HSE06-D3(BJ)//r2SCAN+rVV10 predicts that the reaction Al(CF3COO)3* → Al(CF3COO)3(g) at the added Al atom (originally bonded to 5 F) on α-AlF3(01-12) with a single AlF3 ad-unit (1.92 nm² cell) (remark: not checked against measurements; a state may be metastable) has an energy to desorb the etch product of 3.89 eV.